DFT results

Crystal & Space group & Case & Method & Remark & Ionization energy [eV] \\
\hline
GaAlSe₃ & - & point defect Al(Ga)⁰ in a sheet, 30-atom simulation cell & GAM & doubtful & 6.13 \\
Pb₄CdSTe₄ (112̄0) surface & R3̄m & 4.4 Å slab & r2SCAN & - & 5.04 \\